HSE gives Eu5Nb4O15 (space group P-3m1) a calculated energy band gap of 0.71 eV. r²SCAN predicts that La5N6Sr (space group C2/m) has a shear modulus of 32.6 GPa, a tensile modulus of 89.3 GPa, a lateral contraction ratio ν of 0.37, a theoretical density of 6.48 g/cc, a K of 113 GPa and an elastic anisotropy (universal index) of 7.5. HSE gives CdP6N12H4 (space group Cmce) a calculated energy band gap of 5.64 eV. r2SCAN+rVV10 predicts that BBa2Cl17Zr6 (space group I4/m) has an elastic constant C16 of 0.5 GPa. r²SCAN predicts that Ac3Ta2O2N5 (space group I4/mmm) has an E_f of -2.12 eV per atom. r²SCAN predicts that Co4IrTi (space group F-43m) has a DOS at the Fermi level of 0.69 per eV per atom. r2SCAN+rVV10 predicts that C4H16N2O8S2Zn (space group C2/m) has a N 2p PDOS per atom integrated over occupied states of 3.5, an occupied N 2p band centre relative to the VBM of -6.52 eV, a H 1s PDOS per atom integrated over occupied states of 0.6, an occupied H 1s band centre relative to the VBM of -5.06 eV, a Zn 3d PDOS per atom integrated over occupied states of 9.9 and an occupied Zn 3d band centre relative to the VBM of -3.95 eV. r²SCAN gives Hf3Zn (space group Pm-3m) a dNN(Hf–Hf) of 3.03 angstrom and a Hf–Zn nearest-neighbor distance of 3.03 angstrom. r2SCAN+rVV10 gives Cl6CsNa2Tl3 (space group C2/m) a ΔE(VB1–VB2) of 0.46 eV. r²SCAN predicts that GeHfZn (space group I4/mmm) has a ρλ along the worst axis of 28.6 ×10⁻¹⁶ Ω m². r2SCAN shifted to the HSE06 gap predicts that F6InNb (space group R-3) has an ordinary index no at 589 nm (E ⊥ c) of 1.70 and a refractive index nc at 589 nm of 1.73. r²SCAN gives As4Ca3Pd2Zn2 (space group P-3m1) a Pd 4d PDOS per atom integrated over occupied states of 9.4, an occupied Pd 4d band center relative to the Fermi level of -2.99 eV, a Zn 3d PDOS per atom integrated over occupied states of 10, an occupied Zn 3d band center relative to the Fermi level of -7.13 eV, an As 4s PDOS per atom integrated over occupied states of 1.7 and an occupied As 4s band center relative to the Fermi level of -10.87 eV. r²SCAN gives GaRuF6 (space group R-3) a Pugh's ductility index (B/G) of 1.23, a longitudinal wave speed cL of 4.46 km s⁻¹, a shear sound velocity of 2.79 km s⁻¹, an average sound velocity of 3.07 km s⁻¹, a Debye temperature θD of 400 K and a minimum lattice thermal conductivity κ_min of 1.1 W/mK. r²SCAN predicts that ordered CuBSe0.5S1.5 (space group C2) has a bulk elastic modulus of 116 GPa. r2SCAN+rVV10 predicts that NpPu2Rb3Te6 (space group C2/m) has a Pu–Te nearest-neighbor distance of 3.16 angstrom, a Np–Te nearest-neighbor distance of 3.17 angstrom and a Rb–Te nearest-neighbor distance of 3.63 angstrom. r²SCAN predicts that GaSi2Y6 (space group Immm) has an average net Bader charge per Y atom of 1.09 e, an average net Bader charge per Ga atom of -2.50 e and an average net Bader charge per Si atom of -2.02 e. r²SCAN predicts that CoVZr (space group Amm2) has a Zr 4d projected DOS at the Fermi level (states/eV per Zr atom) of 0.62, a V 3d projected DOS at the Fermi level (states/eV per V atom) of 0.84 and a Co 3d projected DOS at the Fermi level (states/eV per Co atom) of 0.76. r²SCAN predicts that Ti3Al2Sn (space group Cmmm) has a bulk elastic modulus of 114 GPa. r²SCAN predicts that MgSc2Zr (space group R3m) has a saturation magnetisation μ_0M_s of 0.016 T and a spin polarization at EF of 4 %. r²SCAN gives MgRhPdZn (space group F-43m) a bulk elastic modulus of 147 GPa. r2SCAN+rVV10 predicts that Tl2SnTe5 (space group I4/mcm) has a solar absorptance αs (opaque) of 54 %, a luminous transmittance of a 10 nm thick film of 27 %, a width of the photon-energy range with hyperbolic dispersion of 0.00 eV and an average imaginary part of the interband relative permittivity (800–2500 nm) of 13. r²SCAN predicts that AuCa2Pd3Sn4 (space group P-4m2) has a Pd 4d PDOS per atom integrated over occupied states of 9.4, an occupied Pd 4d band center relative to the Fermi level of -3.37 eV, an Au 5d PDOS per atom integrated over occupied states of 9.6, an occupied Au 5d band center relative to the Fermi level of -5.14 eV, a Sn 5s PDOS per atom integrated over occupied states of 1.5 and an occupied Sn 5s band center relative to the Fermi level of -7.63 eV. r2SCAN+rVV10 gives RbGeH2 (space group C2) an average net Bader charge per Rb atom of 0.81 e, an average net Bader charge per Ge atom of 0.10 e and an average net Bader charge per H atom of -0.45 e. r²SCAN predicts that CFrNO (space group Ima2) has a shear modulus of 6.7 GPa, a tensile modulus of 17.9 GPa, a lateral contraction ratio ν of 0.33, a theoretical density of 4.84 g/cc, a K of 17.9 GPa and an elastic anisotropy (universal index) of 0.13.